{"formula": "amorphous InGaZnO4 of low density (5.53 g/cm³)", "case": "O atom (bonded to 2 In and 1 Ga; 2.59 Å from the defect) at an O vacancy (charge +2; the missing O was bonded to 1 In and 2 Ga; nearest metals In at 2.1 Å, Ga at 2.6 Å, Ga at 2.6 Å, In at 3.3 Å and Zn at 3.4 Å)", "xc": "HSE06 on r2SCAN geometries", "remark": "such values missed their lab check; a learned potential made the glass", "¹⁷O C_Q [MHz]": -3.38}